Computed values

Formula  Case  Theory  Remark  Result
pristine Ru(0001)  reaction HfCl4 → HfCl3* + Cl* at a full inhibitor layer of butylsilane (bound by SiH3(nBu) → SiC4H10* + H2; 6.3 per nm²), 1.57 nm² supercell, gas pressure 10 Pa  transition-state theory on rev-vdW-DF2//r2SCAN+rVV10  not checked against measurements; from a constrained structure, not a true saddle; the inhibitors move aside, over an unknown barrier; the reference layer relaxed to a lower form; with estimated vibrations  Arrhenius activation energy of the reaction from the adsorbed state at 250 °C 4.87 eV; common logarithm of the forward reaction rate coefficient (per second, from the adsorbed state) at 250 °C -34.9; log10 of the reactive uptake coefficient at 250 °C -49.6
bare (100) face of TiN  reaction ZrCp(NMe2)3 → Zr(C5H5)(NMe2)2* + NMe2* (ZrCp(NMe2)3 = (cyclopentadienyl)tris(dimethylamido)zirconium), 1.16 nm² supercell, gas pressure 10 Pa  transition-state theory on rev-vdW-DF2//r2SCAN+rVV10  this method missed its lab check on sticking probabilities; a higher saddle may lie on the way; a structure isn't fully relaxed; crowded by its periodic images  Arrhenius activation energy of the reaction from the adsorbed state at 250 °C 0.80 eV; common logarithm of the forward reaction rate coefficient (per second, from the adsorbed state) at 250 °C 4.7; log10 kr (reverse reaction, kr in s⁻¹) at 250 °C -1.0; base-10 logarithm of the per-site forward rate in s⁻¹ at 250 °C, assuming no reverse reaction 3.0
a-SiO₂ with 4.1 F/nm²  reaction F* + MoOCl4 → Cl* + MoOFCl3, 1.45 nm² supercell, gas pressure 10 Pa  transition-state theory on ωB97M-V//r2SCAN+rVV10  r2SCAN+rVV10 missed its lab check on sticking probabilities; a higher saddle may lie on the way; one patch of a glass that a learned potential made; the slab has a lower form  Arrhenius activation energy of the reaction from the adsorbed state at 250 °C 1.32 eV; common logarithm of the forward reaction rate coefficient (per second, from the adsorbed state) at 250 °C -0.7; log10 kr (reverse reaction, kr in s⁻¹) at 250 °C 6.2; log10 of the reactive uptake coefficient at 250 °C -11.3
amorphous HfO₂ film surface with an areal OH density of 6.7/nm²  reaction Hf(NMe2)4 → HfC8H24N4(H)* (in which the surface's O-H bond parts, with what it took from the surface in brackets; Hf(NMe2)4 = tetrakis(dimethylamido)hafnium) at a full inhibitor layer of benzoic acid (bound by PhCOOH + OH* → C7H5O2* + H2O; 5.0 per nm²), less one molecule per cell,, 1.19 nm² supercell, gas pressure 10 Pa  transition-state theory on rev-vdW-DF2//r2SCAN+rVV10  not checked against measurements; from a constrained structure, not a true saddle; one patch of a glass that a learned potential made; with estimated vibrations  Arrhenius activation energy of the reaction from the adsorbed state at 250 °C 1.72 eV; common logarithm of the forward reaction rate coefficient (per second, from the adsorbed state) at 250 °C -6.7; log10 kr (reverse reaction, kr in s⁻¹) at 250 °C 5.9; base-10 logarithm of the per-site forward rate in s⁻¹ at 250 °C, assuming no reverse reaction -16.5
bare W(110)  reaction CHO2* + H2 → HCOOH + H* at a full inhibitor layer of HCOOH (bound by HCOOH → CHO2* + ½ H2; 7.4 per nm²), 1.48 nm² cell, gas at 10 Pa  transition-state theory on rev-vdW-DF2//r2SCAN+rVV10  r2SCAN+rVV10 missed its lab check on layers' densities and losses; a higher saddle may lie on the way  Arrhenius activation energy of the reaction from the adsorbed state at 250 °C 0.92 eV; common logarithm of the forward reaction rate coefficient (per second, from the adsorbed state) at 250 °C 2.8; log10 kr (reverse reaction, kr in s⁻¹) at 250 °C 12.9; log10 of the reactive uptake coefficient at 250 °C -15.2
pristine Cu(111)  reaction Ru(PhEt)(Et-chd) → Ru(Et-chd)* + PhEt* (Ru(PhEt)(Et-chd) = (1-ethyl-1,4-cyclohexadiene)(ethylbenzene)ruthenium) at a full inhibitor layer of acetylacetone (enol) (bound by Hacac → C5H7O2* + ½ H2; 2.7 per nm²), less one molecule per cell,, 1.48 nm² supercell, gas pressure 10 Pa  transition-state theory on rev-vdW-DF2//r2SCAN+rVV10  not checked against measurements; from a constrained structure, not a true saddle; the inhibitors move aside, over an unknown barrier; with estimated vibrations  Arrhenius activation energy of the reaction from the adsorbed state at 250 °C 0.34 eV; common logarithm of the forward reaction rate coefficient (per second, from the adsorbed state) at 250 °C 10.7; log10 kr (reverse reaction, kr in s⁻¹) at 250 °C 10.7; base-10 logarithm of the per-site forward rate in s⁻¹ at 250 °C, assuming no reverse reaction 3.8